Within HSE, interstitial Si in diamond cubic Si (space group Fd-3m) (charge -1, spin 1/2, about C2v symmetry, nucleus: Si with 4 Si at 2.35 to 2.37 Å, 5.25 Å from the atom with the most spin, mean of 4 alike) (remark: probably depends on the cell's size; sensitive to the k-mesh; rough, as it's sensitive to the k-mesh; the isotropic part lacks core polarization) is found to have a ²⁹Si HFC Axx (principal value of smallest magnitude) of -3.55 MHz, an intermediate-magnitude principal value of the ²⁹Si hyperfine tensor of -3.92 MHz and a largest-magnitude principal value of the ²⁹Si hyperfine tensor of -8.19 MHz.

Within HSE, Oᵢ–Oᵢ in beta-silicon nitride (space group P6₃/m, No. 176) (charge -1, spin 1/2, about C1 symmetry, nucleus: Si with 1 O at 1.59 Å and 3 N at 1.69 to 1.71 Å, 1.71 Å from the atom with the most spin) (remark: the isotropic part lacks core polarization) is found to have a ²⁹Si HFC Axx (principal value of smallest magnitude) of 18.9 MHz, an intermediate-magnitude principal value of the ²⁹Si hyperfine tensor of 23.8 MHz and a largest-magnitude principal value of the ²⁹Si hyperfine tensor of 25.5 MHz.